Computed values

With DFT (r2SCAN), we obtain for hexagonal rhenium osmium carbide (Re$_{2}$OsC) in P-6m2, no. 187 a shear modulus of elasticity of 271 GPa and a modulus of elasticity of 671 GPa.
Calculations on LiPaO3 in Pnma with DFT (r2SCAN) yield a shear modulus of elasticity of 76 GPa and a modulus of elasticity of 191 GPa.
Calculations on Mg2Ni3Si-type Gd$_{2}$Rh$_{3}$Ga with DFT (r2SCAN) yield a shear modulus of elasticity of 49 GPa and a modulus of elasticity of 132 GPa.
Calculations on rhombohedral Ti$_{4}$SnB$_{4}$S in R3m, no. 160 with DFT (r2SCAN) yield a shear modulus of elasticity of 138 GPa and a modulus of elasticity of 329 GPa.
Calculations on AgLuF4 in I41/amd with r2SCAN+rVV10 yield a shear modulus of elasticity of 31 GPa and a modulus of elasticity of 84 GPa.
With DFT (r2SCAN), we obtain for hexagonal ScRh$_{6}$Si$_{3}$P in P-6m2, no. 187 a shear modulus of elasticity of 95 GPa and a modulus of elasticity of 249 GPa.
With DFT (r2SCAN), we obtain for ilmenite-type MgTiO$_{3}$ a shear modulus of elasticity of 95.1 GPa and a modulus of elasticity of 242 GPa.
Calculations on tetragonal lanthanum cobalt arsenide (LaCo$_{2}$As$_{2}$) in I4/mmm, no. 139 with DFT (r2SCAN) yield a shear modulus of elasticity of 55 GPa and a modulus of elasticity of 140 GPa.